Computed values

| Crystal | System | Theory | Remark | ¹¹⁵In NQCC (C_Q) [MHz] | Asymmetry ηQ of the quadrupole coupling tensor |
|---|---|---|---|---|---|
| low-density amorphous InGaZnO4 (5.24 g/cm³) | In atom (bonded to 5 O; 2.53 Å from the defect) at an O vacancy holding one H (charge -1; as H on metal; the missing O was bonded to 2 In and 1 Ga; nearest metals In at 1.6 Å, In at 2.0 Å, In at 2.9 Å, In at 3.5 Å and Ga at 3.5 Å) | r2SCAN | such values missed their lab check, which had only other elements; a learned potential made the glass; metals trap two of the electrons, and in HSE06 such forms are almost never as stable as charge +1 | -151 | 0.57 |